Q: What does HSE06, intrinsic part, bands filled at 300 K give for LuIrGe (Pnma)?
A: The spin Hall conductivity (HSE06) is 25 ħ/e S/cm and the σSH (HSE06, spin ∥ spin current) is 48 ħ/e S/cm.

Task: estimate the HSE06, intrinsic part, bands filled at 300 K result for TaHfCP (P63mc).
Answer: spin Hall conductivity (HSE06) -1213 ħ/e S/cm and σSH (HSE06, spin ∥ spin current) 98 ħ/e S/cm

Q: What does HSE06, intrinsic part, bands filled at 300 K give for Hf5N4 (I4/m)?
A: The spin Hall conductivity (HSE06) is -487 ħ/e S/cm and the σSH (HSE06, spin ∥ spin current) is 219 ħ/e S/cm.

Task: estimate the HSE06, intrinsic part, bands filled at 300 K result for ZrPo3 (P21/m).
Answer: spin Hall conductivity (HSE06) 164 ħ/e S/cm and σSH (HSE06, spin ∥ spin current) 178 ħ/e S/cm

Q: What does HSE06, intrinsic part, bands filled at 300 K give for BiHf (P213)?
A: The spin Hall conductivity (HSE06) is -775 ħ/e S/cm and the σSH (HSE06, spin ∥ spin current) is 146 ħ/e S/cm.

Q: What does HSE06, intrinsic part, bands filled at 300 K give for Hf4C3N (R-3m)?
A: The spin Hall conductivity (HSE06) is -111 ħ/e S/cm and the σSH (HSE06, spin ∥ spin current) is 4 ħ/e S/cm.

Task: estimate the HSE06, intrinsic part, bands filled at 300 K result for Tl2Pt (Fm-3m).
Answer: spin Hall conductivity (HSE06) 616 ħ/e S/cm and σSH (HSE06, spin ∥ spin current) 0 ħ/e S/cm

Q: What does HSE06, intrinsic part, bands filled at 300 K give for NaSnBi3 (R3m)?
A: The spin Hall conductivity (HSE06) is 343 ħ/e S/cm and the σSH (HSE06, spin ∥ spin current) is 148 ħ/e S/cm.

Task: estimate the HSE06, intrinsic part, bands filled at 300 K result for Hf2CS MAX phase.
Answer: spin Hall conductivity (HSE06) -566 ħ/e S/cm and σSH (HSE06, spin ∥ spin current) 38 ħ/e S/cm

Task: estimate the HSE06, intrinsic part, bands filled at 300 K result for BiSb3 (P2/m).
Answer: spin Hall conductivity (HSE06) 565 ħ/e S/cm and σSH (HSE06, spin ∥ spin current) 265 ħ/e S/cm

Q: What does HSE06, intrinsic part, bands filled at 300 K give for IrOsMoLi (F-43m)?
A: The spin Hall conductivity (HSE06) is 402 ħ/e S/cm and the σSH (HSE06, spin ∥ spin current) is 0 ħ/e S/cm.